{"formula": "RbK3I4", "sg": "#13", "xc": "r2SCAN+rVV10", "theoretical spin-orbit-corrected direct band-gap energy [eV]": 4.21}
{"formula": "Bi2MoO6", "sg": "Pbca", "xc": "r2SCAN", "theoretical spin-orbit-corrected direct band-gap energy [eV]": 0.73}
{"formula": "V2CoIrGe2", "sg": "#6", "xc": "r2SCAN", "theoretical spin-orbit-corrected direct band-gap energy [eV]": 0.58}
{"formula": "Hf2Ni2AlBi", "sg": "#122", "xc": "r2SCAN", "theoretical spin-orbit-corrected direct band-gap energy [eV]": 0.49}
{"formula": "SbB2O4F", "sg": "P32", "xc": "r2SCAN", "theoretical spin-orbit-corrected direct band-gap energy [eV]": 4.75}
{"formula": "Rb2Sn3Br8", "sg": "#12", "xc": "r2SCAN+rVV10", "theoretical spin-orbit-corrected direct band-gap energy [eV]": 2.83}
{"formula": "Ba3In2Te6", "sg": "#15", "xc": "r2SCAN+rVV10", "theoretical spin-orbit-corrected direct band-gap energy [eV]": 1.51}
{"formula": "CsHg5Cl11", "sg": "#12", "xc": "r2SCAN+rVV10", "theoretical spin-orbit-corrected direct band-gap energy [eV]": 3.24}
{"formula": "GaSiTe3", "sg": "#12", "xc": "r2SCAN+rVV10", "theoretical spin-orbit-corrected direct band-gap energy [eV]": 1.06}
{"formula": "Ba2ZnTeS5", "sg": "Cmc21", "xc": "r2SCAN+rVV10", "theoretical spin-orbit-corrected direct band-gap energy [eV]": 0.78}
{"formula": "KLi2Sb3S6", "sg": "C2/m", "xc": "r2SCAN", "theoretical spin-orbit-corrected direct band-gap energy [eV]": 1.13}
{"formula": "Sr3OTe2", "sg": "#15", "xc": "r2SCAN+rVV10", "theoretical spin-orbit-corrected direct band-gap energy [eV]": 2.63}
{"formula": "Bi2CuTaO6", "sg": "#14", "xc": "r2SCAN", "theoretical spin-orbit-corrected direct band-gap energy [eV]": 1.30}
{"formula": "LiAgPb2Br6", "sg": "#146", "xc": "r2SCAN+rVV10", "theoretical spin-orbit-corrected direct band-gap energy [eV]": 2.46}
{"formula": "CaBiBS4", "sg": "#12", "xc": "r2SCAN+rVV10", "theoretical spin-orbit-corrected direct band-gap energy [eV]": 1.98}
{"formula": "TlRe3Se4Cl2", "sg": "P-1", "xc": "r2SCAN+rVV10", "theoretical spin-orbit-corrected direct band-gap energy [eV]": 1.70}
{"formula": "Tl2Al2Sb2O7", "sg": "#164", "xc": "r2SCAN", "theoretical spin-orbit-corrected direct band-gap energy [eV]": 3.42}
{"formula": "BiCuO2", "sg": "#166", "xc": "r2SCAN", "theoretical spin-orbit-corrected direct band-gap energy [eV]": 1.16}
{"formula": "CuScSnTe3", "sg": "#62", "xc": "r2SCAN+rVV10", "theoretical spin-orbit-corrected direct band-gap energy [eV]": 0.72}
{"formula": "Hf2ON2", "sg": "#1", "xc": "r2SCAN", "theoretical spin-orbit-corrected direct band-gap energy [eV]": 2.51}
{"formula": "SnGe2Br6", "sg": "#164", "xc": "r2SCAN+rVV10", "theoretical spin-orbit-corrected direct band-gap energy [eV]": 2.08}
{"formula": "Li2Pb3Se4", "sg": "#12", "xc": "r2SCAN+rVV10", "theoretical spin-orbit-corrected direct band-gap energy [eV]": 0.94}
{"formula": "PbLa2S4", "sg": "#122", "xc": "r2SCAN", "theoretical spin-orbit-corrected direct band-gap energy [eV]": 2.37}
{"formula": "YPtF7", "sg": "P21/c", "xc": "r2SCAN", "theoretical spin-orbit-corrected direct band-gap energy [eV]": 2.77}
{"formula": "YInSnBr6", "sg": "#149", "xc": "r2SCAN+rVV10", "theoretical spin-orbit-corrected direct band-gap energy [eV]": 3.03}
{"formula": "PbRh2(SeO3)4", "sg": "#1", "xc": "r2SCAN", "theoretical spin-orbit-corrected direct band-gap energy [eV]": 1.91}
{"formula": "BaAgTaSe4", "sg": "#11", "xc": "r2SCAN+rVV10", "theoretical spin-orbit-corrected direct band-gap energy [eV]": 1.95}
{"formula": "LiAuF2", "sg": "#166", "xc": "r2SCAN", "theoretical spin-orbit-corrected direct band-gap energy [eV]": 2.62}
{"formula": "Na2CdSnBr6", "sg": "#146", "xc": "r2SCAN+rVV10", "theoretical spin-orbit-corrected direct band-gap energy [eV]": 2.85}
{"formula": "Na3LiTh2Te6", "sg": "C2/m", "xc": "r2SCAN+rVV10", "theoretical spin-orbit-corrected direct band-gap energy [eV]": 1.86}
{"formula": "Sr4Rh2HfO9", "sg": "P321", "xc": "r2SCAN", "theoretical spin-orbit-corrected direct band-gap energy [eV]": 2.33}
{"formula": "Cs3KCd2Pb2", "sg": "#6", "xc": "r2SCAN", "theoretical spin-orbit-corrected direct band-gap energy [eV]": 0.55}